* boundary self-diffusion in fcc Al along the Σ5 (310)[001] STGB: r²SCAN (remark: this method missed its lab check) Al vacancy formation energy 0.58 eV, self-interstitial formation energy E_f^SIA of Al 0.47 eV